{"formula": "ordered Hf₀.₇₅Zr₀.₂₅O₂", "sg": "P4̄2m", "case": "neutral hafnium interstitial (Hfᵢ), 24 atoms/cell", "xc": "DFT (PBE)", "maximum atomic displacement in the host lattice [angstrom]": 2.517}